PtAl2 (space group Fm-3m), free-standing 3.15 nm thick (100) film, 21 atomic layers, both faces Al-terminated, 300 K, current along [011], by projection on atomic spheres by r²SCAN => percentage of ballistic conductance due to states more than 75% localized within 5 Å of the surface 4 %